gaseous Zr(SiH3)(NMe2)3, name: tris(dimethylamido)(silyl)zirconium | binary-encounter-Bethe (BEB) theory on Hartree-Fock orbitals with an ωB97M-V threshold (remark: not checked against measurements) | maximum of the total ionization cross section σ_ion(E) for electron collisions: 31.7 Å² | E(σ_max) for electron-impact ionization: 72 eV
gaseous GeFBr, name: bromofluorogermylene | binary-encounter-Bethe (BEB) theory on Hartree-Fock orbitals with an ωB97M-V threshold (remark: this method missed its lab check) | maximum of the total ionization cross section σ_ion(E) for electron collisions: 7.85 Å²
gaseous Al(CF3)3, name: tris(trifluoromethyl)aluminium | binary-encounter-Bethe (BEB) theory on G0W0 levels//ωB97X-D3(BJ) (remark: this method missed its lab check) | maximum of the total ionization cross section σ_ion(E) for electron collisions: 17.0 Å²
gaseous SeS, name: selenium monosulfide | binary-encounter-Bethe (BEB) theory on Hartree-Fock orbitals with an ωB97M-V threshold (remark: this method missed its lab check) | maximum of the total ionization cross section σ_ion(E) for electron collisions: 7.84 Å²
gaseous SiFClI2, name: chlorofluorodiiodosilane | binary-encounter-Bethe (BEB) theory on Hartree-Fock orbitals with an ωB97M-V threshold (remark: this method missed its lab check) | maximum of the total ionization cross section σ_ion(E) for electron collisions: 15.7 Å²
gaseous HfO(OH)2, name: dihydroxooxohafnium | binary-encounter-Bethe (BEB) theory on G0W0 levels//ωB97X-D3(BJ) (remark: not checked against measurements) | maximum of the total ionization cross section σ_ion(E) for electron collisions: 10.7 Å² | E(σ_max) for electron-impact ionization: 86 eV
gaseous SbHCl, name: chlorohydridoantimony | binary-encounter-Bethe (BEB) theory on Hartree-Fock orbitals with an ωB97M-V threshold (remark: this method missed its lab check) | maximum of the total ionization cross section σ_ion(E) for electron collisions: 8.34 Å²
gaseous SnMe3(iPr), name: isopropyltrimethyltin | binary-encounter-Bethe (BEB) theory on G0W0 levels//ωB97X-D3(BJ) (remark: this method missed its lab check) | maximum of the total ionization cross section σ_ion(E) for electron collisions: 23.4 Å²
gaseous GaH3(OH2), name: aquatrihydridogallium | binary-encounter-Bethe (BEB) theory on Hartree-Fock orbitals with an ωB97M-V threshold (remark: this method missed its lab check) | maximum of the total ionization cross section σ_ion(E) for electron collisions: 6.75 Å²
gaseous InBr, name: indium monobromide | binary-encounter-Bethe (BEB) theory on Hartree-Fock orbitals with an ωB97M-V threshold (remark: this method missed its lab check) | maximum of the total ionization cross section σ_ion(E) for electron collisions: 8.59 Å²
gaseous [InH3]2, name: indium trihydride dimer | binary-encounter-Bethe (BEB) theory on Hartree-Fock orbitals with an ωB97M-V threshold (remark: this method missed its lab check) | maximum of the total ionization cross section σ_ion(E) for electron collisions: 10.1 Å²
gaseous ScH(OiPr)2, name: hydridodiisopropoxoscandium | binary-encounter-Bethe (BEB) theory on Hartree-Fock orbitals with an ωB97M-V threshold (remark: not checked against measurements) | maximum of the total ionization cross section σ_ion(E) for electron collisions: 22.3 Å² | E(σ_max) for electron-impact ionization: 79 eV
gaseous ZnH(NiPr2), name: (diisopropylamido)hydridozinc | binary-encounter-Bethe (BEB) theory on Hartree-Fock orbitals with an ωB97M-V threshold (remark: this method missed its lab check) | maximum of the total ionization cross section σ_ion(E) for electron collisions: 21.1 Å²
gaseous In(vinyl)3, name: trivinylindium | binary-encounter-Bethe (BEB) theory on G0W0 levels//ωB97X-D3(BJ) (remark: this method missed its lab check) | maximum of the total ionization cross section σ_ion(E) for electron collisions: 20.5 Å²
gaseous SnMe(CF3), name: methyl(trifluoromethyl)tin | binary-encounter-Bethe (BEB) theory on Hartree-Fock orbitals with an ωB97M-V threshold (remark: this method missed its lab check) | maximum of the total ionization cross section σ_ion(E) for electron collisions: 10.7 Å²
gaseous SiF(NH3), name: amminefluorosilicon | binary-encounter-Bethe (BEB) theory on Hartree-Fock orbitals with an ωB97M-V threshold (remark: this method missed its lab check) | maximum of the total ionization cross section σ_ion(E) for electron collisions: 7.94 Å²